Computed values

1. ordered PdSe0.5S1.5 (P21): r²SCAN+rVV10 lattice constant a 5.646 angstrom, b lattice parameter 5.546 angstrom, cell parameter along the c axis 7.591 angstrom, crystallographic density D_x 5.421 g/cc, mean nearest-neighbour distance 2.222 angstrom, conventional-cell β 90.08 degrees
2. Mn2Cl2BrI (R3m), uniaxial [0001] strain of +0.5%: r²SCAN+rVV10 average volume per atom 26.3 A^3/atom
3. Sr4ZnCdGe4O2S12 (P-4): DFT (r2SCAN) average electron effective mass 0.29 m_0
4. Li2V2Se3S (P3m1), same cell size and shape as Li2Nb2Se3S: DFT (PBEsol) elastic constant C44 34.19 GPa, isotropic Poisson ratio (VRH) 0.190, longitudinal wave velocity of the polycrystalline aggregate 4.835 km/s, polycrystalline transverse sound velocity 2.990 km/s, elastic-constant Debye temperature T_D 380.9 K